{"formula": "Mn2 Na1 O12 Pb2 V3", "sg": "I-42d, no. 122", "xc": "r2SCAN+U", "volume [A^3/atom]": 13}
{"formula": "Sb1 Se1", "sg": "Cmce, no. 64", "xc": "r2SCAN+rVV10", "volume [A^3/atom]": 28}